A Ga atom (neighbours O at 1.85, 1.85 and 1.85 Å; H at 1.65 Å; nearest metal Zn at 3.03 Å; 1.65 Å from the defect) at an O vacancy holding one H (charge +1; as H on metal; the missing O was bonded to 2 Ga and 1 Zn; nearest metals Ga at 1.8 Å, Zn at 1.8 Å, Ga at 2.9 Å, Zn at 3.8 Å and Ga at 3.9 Å) in amorphous form of InGaZnO4 was studied in HSE06 ΔSCF on r2SCAN geometries (remark: not checked against measurements; a learned potential made the glass; without the cell's charged background, about 0.2 eV higher per unit of positive charge), where its Ga 2p chemical shift in binding energy, referenced to the average of all Ga sites in the defect-free film equals 0.59 eV.
Within HSE06 ΔSCF on r2SCAN geometries, a Ga atom (with a share of the trapped electrons; neighbours O at 1.90, 1.91 and 1.96 Å; nearest metal Zn at 2.43 Å; 1.75 Å from the defect) at an O vacancy holding one H (charge -1; as H on metal; the missing O was bonded to 2 Ga and 1 Zn; nearest metals Zn at 1.2 Å, Ga at 1.8 Å, Ga at 2.2 Å, Zn at 3.1 Å and Zn at 3.6 Å) in a-InGaZnO (In:Ga:Zn = 1:3:2) (remark: not checked against measurements; a learned potential made the glass; metals trap two of the electrons, and in HSE06 such forms are almost never as stable as charge +1; includes a lasting rearrangement of the glass; without the cell's charged background, about 0.2 eV higher per unit of positive charge) is found to have a Ga 2p chemical shift in binding energy, referenced to the average of all Ga sites in the defect-free film of -0.51 eV.
A vacancy on the O sublattice complexed with Ge at the Ga position in beta-gallium(III) oxide (charge +1, on the O site with 3 Ga at 1.84 to 1.94 Å and the Ga site with 4 O at 1.84 to 1.87 Å, atom: Ga with 3 O at 1.84 to 1.87 Å and 1 Ge at 2.58 Å, 1.7 Å from the defect) was studied in HSE06 ΔSCF on r2SCAN geometries (remark: such values missed their lab check, which had only other elements), where its Ga 2p core-level shift relative to the same site in the perfect crystal equals 0.42 eV and its Ga 2p core-level binding energy shift relative to the average over Ga sites in the perfect crystal equals 0.47 eV.